| Formula | Space group | System | Functional | Remark | Highest zone-center phonon [cm⁻¹] |
|---|---|---|---|---|---|
| orthorhombic RhV | Cmmm, orthorhombic | - | SevenNet-l3i5 (machine-learned potential) | without LO-TO splitting | 251 |
| VTaGe4 | C2/m | - | PET-MAD-S 1.6 (machine-learned potential) | without LO-TO splitting | 271 |
| tetragonal InAgGeSe4 | I-4, tetragonal | +1.5% [001] uniaxial strain, lateral dimensions fixed | HSE06 hybrid DFT | without LO-TO splitting | 278 |
| Hg5S4Te | I-4m2 | on the lattice of Cd5S4Te | DFT (PBEsol) | without LO-TO splitting | 267 |
| tetragonal BeCN2 | I-4m2, tetragonal | - | PET-OMat-S (machine-learned potential) | without LO-TO splitting | 2137 |
| monoclinic In3AsS3 | Cm, monoclinic | under uniaxial strain of +3% in the [001] direction | r2SCAN meta-GGA | without LO-TO splitting | 342 |
| Mo3Cu | P2/m | - | HSE06 hybrid DFT | without LO-TO splitting | 241 |
| IrAg7 | Fm-3m | +1.5% biaxial strain in the (001) plane | HSE06 hybrid DFT | without LO-TO splitting | 176 |
| CuPt | P4/mmm | - | DFT (PBEsol) | without LO-TO splitting | 240 |
| tetragonal Sn2AuAg | P4/mmm, tetragonal | - | DFT-LDA | without LO-TO splitting | 119 |
| trigonal HgPbS2 | P-3m1, trigonal | - | DFT (PBEsol) | without LO-TO splitting | 224 |
| NbRh2Al | P4/mmm | - | PET-MAD-S 1.6 (machine-learned potential) | without LO-TO splitting | 339 |
| rhombohedral AlGa4P2As3 | R3m, rhombohedral | - | HSE06 hybrid DFT | without LO-TO splitting | 420 |
| tetragonal HgCdS2 | P-4m2, tetragonal | pressurized to 8 GPa | AM05 | without LO-TO splitting | 332 |
| trigonal LaCa2S3 | P-3m1, trigonal | - | PET-OMat-S (machine-learned potential) | without LO-TO splitting | 289 |
| Na2GeN2 | I4/mmm | +1.5% biaxial strain in the (100) plane | HSE06 hybrid DFT | without LO-TO splitting | 981 |